Sr5Co2Fe2O11 in I4/mmm by r²SCAN+U → theoretical band gap 1.32 eV
Sr(PF6)2 in P-4m2 by HSE06 hybrid DFT → theoretical band gap 10.21 eV
LiNiGe in P4/nmm, non-spin-polarized by DFT (PBE) → theoretical band gap 0.00 eV
SrSO4·2H2O in C2/c by r²SCAN+rVV10 → theoretical band gap 6.30 eV
Cs2NiAs2 in Pmma by HSE06 hybrid DFT → theoretical band gap 1.63 eV
ZrBeSi in P6_3/mmc by r2SCAN meta-GGA → theoretical band gap 0.00 eV
Mg3AsP in P3m1 by HSE06 hybrid DFT → theoretical band gap 1.71 eV
6H-PbI2 in P3m1 by r²SCAN+rVV10 → theoretical band gap 2.59 eV; vs expt.: PbI2 (P-3m1): band gap = 2.4 eV